Crystal, Symmetry, System, Functional, Remark, Result
GaN (P63mc) with Sc on 2.78% of the Ga sites (1.2×10²¹ cm⁻³), -, "periodic array of neutral dopants, at the undoped r2SCAN lattice, no spin-orbit coupling", r²SCAN, not checked against measurements, "calculated undoped host band gap 2.327 eV; calculated doped-supercell band gap (filled to empty bands, sampled k-points) 2.435 eV"
sapphire (aluminum(III) oxide), -, "Zn_{Al}-Zn_{Al}, most favourable atomic arrangement for each defect charge", r²SCAN, the supercell may bias an open shell's anisotropy; not checked against measurements, "lowest of the three principal elastic dipole components, charge -1, Fermi level pinned to the VBM (positive = lattice dilation) 7.4 eV; intermediate principal double-force moment of the defect (elastic dipole, positive = expansive), charge -1, Fermi level at the top of the valence band 17.1 eV; P_max(q = -1, E_F = E_VBM), largest eigenvalue of the elastic dipole tensor (positive = expansion) 20.7 eV"
am-Ga2O3, -, "Ga atom (neighbours O at 1.82, 1.84, 1.87 and 1.87 Å; nearest metal Ga at 3.09 Å; 4.13 Å from the defect) at an O vacancy holding one H (charge 0; as H on metal; the missing O was bonded to 3 Ga; nearest metals Ga at 1.7 Å, Ga at 2.5 Å, Ga at 2.7 Å, Ga at 3.2 Å and Ga at 3.7 Å)", r²SCAN, not checked against measurements; a learned potential made the glass; this method's Ga and In couplings were 30 to 70% too small in two measured radicals; the isotropic part lacks core polarization; this form is never the stable one in HSE06, ⁶⁹Ga isotropic hyperfine coupling constant 77.7 MHz; smallest-magnitude principal value of the ⁶⁹Ga hyperfine tensor 75.1 MHz; intermediate-magnitude ⁶⁹Ga A-tensor principal component 75.6 MHz; ⁶⁹Ga hyperfine tensor eigenvalue of greatest magnitude 82.6 MHz
wurtzite BeO, P63mc, "interstitial H next to interstitial H, charge 0, C3v symmetry, atom: the other of the defect's two H, with 1 H as neighbours", r²SCAN, -, single-atom spring constant k_max along the stiffest direction with all other atoms clamped 47.1 eV/Å²; middle eigenvalue of the on-site force-constant matrix with all other atoms held fixed 3.69 eV/Å²; lowest eigenvalue of the single-atom Hessian (all other atoms frozen) 3.67 eV/Å²; decrease in harmonic zero-point energy on replacing hydrogen with deuterium 88 meV
"In2O3:Si (Ia-3, [Si] = 4.8×10²⁰ cm⁻³, 1.56% of In sites)", -, "dopants: neutral and periodic, site neighbors: 6 O, lattice: undoped r2SCAN, site symmetry: -3, SOC: off", TASK on r2SCAN geometries, "not checked against measurements; another form is close in energy, and other methods may prefer it", E_F − E_CBM 0.759 eV
Dy2O3, Ia-3, interstitial K, DD-RSH-CAM, a lower state may be missing; the carriers may be the host's own; this method missed its lab check on levels, zero-phonon line for hole capture in charge state 0 5.65 eV; lattice relaxation energy for hole capture by the 0 charge state 1.15 eV; mean energy of the phonons coupled to hole capture by a centre of charge 0 49 meV; Huang–Rhys factor (lower bound) for hole capture in the 0 charge state 23.4; classical energy barrier for hole capture by multiphonon emission at charge 0 4.42 eV; vertical emission energy for radiative hole capture by the 0 state 4.51 eV
amorphous ternary oxide containing gallium and zinc in a mole ratio of 1 to 5, -, "O atom (bonded to 2 Ga and 2 Zn; to 2 Ga and 1 Zn without the defect; 2.33 Å from the defect) at an O vacancy holding two H (charge +2; as one H on metal and a hydroxyl; the missing O was bonded to 1 Ga and 3 Zn; nearest metals Ga at 1.8 Å, Zn at 1.9 Å, Zn at 2.5 Å, Ga at 3.2 Å and Zn at 3.2 Å)", HSE06 on r2SCAN geometries, such values missed their lab check; a learned potential made the glass, ¹⁷O quadrupole coupling C_Q (eQV_zz/h) -3.96 MHz
monoclinic hafnium(IV) oxide, "P21/c, no. 14", "Ca_{Hf}-Va_{O}, O sublattice position coordinated by 3 Hf atoms, mean separation 2.08 Å, total spin magnetization 0 μB (charge state +2), 1 μB (charge state +1), metastable state of the +1 defect", r²SCAN, one charge is never the lowest (negative U), ΔQ in the one-dimensional configuration coordinate diagram (+2/+1) 6.39 amu^½ Å; maximum atomic displacement between charge states +2 and +1 1.24 Å
amorphous ternary oxide containing indium and gallium in a mole ratio of 1 to 1, -, "O atom (neighbours In at 2.09 Å (which has 5 O), In at 2.13 Å (6 O), Ga at 2.19 Å (5 O), In at 2.23 Å (6 O)), defect-free cell from quench 2, reconstructed into a lower-energy geometry, 1 eV spectral smearing, energy scale anchored to the experimental peak of ZnO", LAK with a full core hole on r2SCAN geometries, such values missed their lab check; a learned potential made the glass, rising-edge energy at 0.25 Mb in the O K-edge absorption spectrum 531.27 eV; center of gravity of the O K-edge absorption from 528 to 548 eV 538.45 eV; O K-edge XANES peak energy (peak 1 of 2) 532.8 eV; O K-edge NEXAFS peak energy (2nd peak out of 2) 539.7 eV
zinc-blende GaP, F-43m, "Sb on Ga's site, charge -1, spin 1/2, about C3v symmetry, nucleus: P with 3 Ga at 2.32 to 2.35 Å and 1 Sb at 2.59 Å, 2.59 Å from the atom with the most spin, mean of 3 alike", HSE, -, Voronoi spin population of the atom 0.059 electrons; net s-electron spin within the atom's projector augmented-wave sphere 0.001 electrons; site-projected net spin of p character (PAW sphere) 0.026 electrons; atomic d spin population ρ_d (PAW sphere) 0.002 electrons
clean bixbyite-type In2O3(111), -, "etch step *OH + *OH → *O + H2O(g) (H2O forming from OH and a neighbouring OH; once the site has reacted with 2 HBr), 1.78 nm² surface cell", r2SCAN+rVV10, not checked against measurements; the initial surface may have a lower form, reaction energy to separated products 2.84 eV
inward diffusion of H at the Si/Ti-terminated C54-TiSi2(131) surface, -, "axes a < b < c, the most weakly bound atom of an adsorbed layer of 9.5 H atoms/nm² (7 per cell), with the others left on the surface, from its most stable site up to 2.15 Å deep to that 2.15 to 4.3 Å deep, no tunneling", BEEF-vdW + harmonic transition-state theory on rescaled rev-vdW-DF2 geometries and vibrations, not checked against measurements, log10 k (k in s⁻¹) at 200 °C 8.0; log10 k (k in s⁻¹) at 300 °C 8.8; log10 k (k in s⁻¹) at 400 °C 9.5
SiH3SiHSiH3 on Si-terminated TaSi2(10-12) with 7.9 Br atoms per nm² preadsorbed, -, surface cell area 1.53 nm², r2SCAN+rVV10//rev-vdW-DF2, the same calculation in rev-vdW-DF2 missed its lab check on clean surfaces; the surface itself rearranges; an adsorbed state may be short-lived; an adsorbate has partly split; the layer has a lower arrangement that the search missed; may include a further rebuilding of the surface, shift in adsorption energy vs. the clean surface (positive if weaker) 2.10 eV
IGZO, "R3m, no. 160", "point defect Br_{O}, ordered crystal model, O site in a 1 Ga/3 Zn coordination shell, defect charge q = +1, N_def = 1×10^20 cm^-3, phonon-electron scattering omitted", HSE06 (partly with r2SCAN force constants) + T-matrix and Boltzmann transport, "the same calculation in r2SCAN missed its lab check on dopants that give free carriers; the defect's scattering is probably a little low; the real, disordered material conducts heat much less well", average phonon-defect scattering rate at 0.5 THz due to force-constant changes only 0.0052 ns⁻¹; average phonon-defect scattering rate at 1 THz due to force-constant changes only 0.12 ns⁻¹; average phonon-defect scattering rate at 1.5 THz due to force-constant changes only 1.3 ns⁻¹; average phonon-defect scattering rate at 2 THz due to force-constant changes only 13 ns⁻¹; average phonon-defect scattering rate at 3 THz due to force-constant changes only 57 ns⁻¹; average phonon-defect scattering rate at 4 THz due to force-constant changes only 64 ns⁻¹
"elementary step cyclo[C(CH3)CH(SiI2)CHCHCH]* → cyclo[C(CH3)CH(SiI)CHCHCH]* + I* on ScSi(010) (Sc/Si termination, lattice parameters c < a < b)", -, -, harmonic transition-state theory on r2SCAN+rVV10//rev-vdW-DF2, the same calculation in rev-vdW-DF2 missed its lab check on barriers; an adsorbate has partly split, "log10(k_rev/s⁻¹) at 300 °C, per site at unit coverages 8.9"
vacant O site near the junction of SiO2 with the (001) surface of Si, -, "5.9 Å into the amorphous SiO2 from interface 1, total charge 0, reaction: Si-Si + HCl → Si-Cl + H-Si", r2SCAN+rVV10 + transition-state theory with a kT/h prefactor, one path at one site in one model; may include a change elsewhere in the stack; not checked against measurements, log10 of the forward rate constant (s⁻¹) from the ZPE-corrected barrier at 125 °C -11.0; log10 of the forward rate constant (s⁻¹) from the ZPE-corrected barrier at 400 °C -1.0; log10(k_rev/s⁻¹) with zero-point energy correction at 125 °C -5.1; log10(k_rev/s⁻¹) with zero-point energy correction at 400 °C 2.5